DFT results

Crystal; Symmetry; Functional; Average volume per atom [Å³ per atom]
Cs3CoO4; Pnma; r²SCAN+U; 22.2
K2PbCdCl6; P4mm; r²SCAN+rVV10; 31.8
Cs3BaTc2O8; P-3m1; DFT-r2SCAN; 22.0
La7AgBr12; R-3; r²SCAN+rVV10; 33.8
KInCl4; Pnna; r²SCAN+rVV10; 29.6
SnCl2F2; P-1; r²SCAN+rVV10; 22.1
CaAgBiS3; P21/m; DFT-r2SCAN; 23.5
TiNbSi2Sb2; P4mm; DFT-r2SCAN; 18.1
CsUBr5; C2/c; r²SCAN+U; 40.5
HfTi3Fe2; P4/mmm; DFT-r2SCAN; 15.4
Rb2Pb2TeO6; C2/m; DFT-r2SCAN; 19.5
Ca2La2Ir; P4/mmm; DFT-r2SCAN; 37.0